Simulation summary

| Compound | Space group | Case | Functional | Remark | Result |
|---|---|---|---|---|---|
| monoclinic hafnia | P21/c, monoclinic | vacancy on the hafnium sublattice, net spin moment: 1 μB for charge -1, 0 μB for charge -2, metastable defect configuration for charge -1 | DD-r²SCAN | one charge is never the lowest (negative U); the host also self-traps holes; such values missed their lab check | vertical optical emission energy, defect to valence band, charge -2 before capture 0.83 eV; E_opt (vertical), hole photoionization to the valence band from charge -1 4.12 eV |
| β-Si3N4 | P63/m | interstitial Fe, net spin 3 μB at charge -1 and 2 μB at charge -2, in a metastable form at charge -1 | HSE06 hybrid DFT | such energies were too low in their lab check | E_em^vert (e⁻ capture, initial q = -1) 0.17 eV; Franck-Condon photoionization energy for electron release from charge -2 2.67 eV; vertical optical emission energy, defect to valence band, charge -2 before capture 3.10 eV; E_opt (vertical), hole photoionization to the valence band from charge -1 5.60 eV |
| silicon | - | boron–indium defect pair (B_Si–In_Si), spin-polarized, total moment 1 μB at charge state -1 and 0 μB at charge state -2 | r2SCAN meta-GGA | the pair isn't bound at some charges; such energies were too low in their lab check | E_em^vert (e⁻ capture, initial q = -1) 0.18 eV; Franck-Condon photoionization energy for electron release from charge -2 0.38 eV; vertical optical emission energy, defect to valence band, charge -2 before capture 0.39 eV; E_opt (vertical), hole photoionization to the valence band from charge -1 0.59 eV |
| α-quartz SiO2 | P3221 | Os on Si's site, net spin 3 μB at charge -1 and 2 μB at charge -2, in a metastable form at charge -1 | HISS | such values missed their lab check | E_em^vert (e⁻ capture, initial q = -1) 1.43 eV; Franck-Condon photoionization energy for electron release from charge -2 4.20 eV; vertical optical emission energy, defect to valence band, charge -2 before capture 4.78 eV; E_opt (vertical), hole photoionization to the valence band from charge -1 7.54 eV |
| 4H-SiC | P63mc | interstitial Rh, net spin 0 μB at charge +3 and 1 μB at charge +2 | HISS | such values missed their lab check | E_em^vert (e⁻ capture, initial q = +3) 2.45 eV; Franck-Condon photoionization energy for electron release from charge +2 3.40 eV; vertical optical emission energy, defect to valence band, charge +2 before capture 0.28 eV; E_opt (vertical), hole photoionization to the valence band from charge +3 1.23 eV |